crystal  symmetry  system  theory  remark  result
Ca2PN3  Cmc21  -  PBEsol+D3(BJ)  -  computed bandgap 2.23 eV
GeHfO3  R3m, #160  -  PBEsol  -  computed bandgap 3.53 eV
Zr2TeSeS2  Pm  1 + 1 superlattice  rev-vdW-DF2  -  E_f -1.41 eV per atom
OsRuN4  Pmn2_1, #31  SL with (m, n) = (2, 2)  PET-OMat-S (machine-learned potential)  -  E_f 0.36 eV per atom
Co2PdNi3  P3m1, #156  -  OFR2  doubtful: it includes the strain energy of another functional's geometry  E_f 0.08 eV per atom
ZrNiGe  Pnma, #62  -  PBEsol  -  DOS within ~0.4 eV of E_F 0.482 states/eV per atom
La2Y2GePTe2  Cmmm, #65  SL with (m, n) = (3, 3)  r2SCAN  -  E_f -1.54 eV per atom
Ta2Nb2Mn3Fe  Pmm2, #25  SL with (m, n) = (4, 4)  PBEsol  -  average distance between Ta and its 8 nearest neighbours 2.618 angstrom
CsRb3Pt2Bi2Sb2  Amm2, #38  SL with (m, n) = (1, 1)  HSE06  -  computed bandgap 0.97 eV
PdAgAuSe  Amm2, #38  SL with (m, n) = (1, 1)  r2SCAN  -  cell volume per atom 18.5 Å³ per atom
TaSe2  -  isolated sheet  r²SCAN+rVV10  doubtful: it includes the strain energy of another functional's geometry  E_f -0.82 eV per atom
SnSiO4  Cmmm, #65  -  r2SCAN  -  m_h* (harmonic average over directions) 1.372 m_0
V2GaC MAX phase  -  -  PBEsol  -  cell volume per atom 11.6 Å³ per atom
Mg4RhNiAuAg  R-3m  2 + 2 superlattice  PET-OMat-S (machine-learned potential)  -  E_f -0.36 eV per atom
SiGeO4  P2_1, #4  SL with (m, n) = (2, 2)  r2SCAN  -  cell volume per atom 14.4 Å³ per atom
CaPb2Se3  Immm, #71  -  TASK  -  m_h* (harmonic average over directions) 0.283 m_0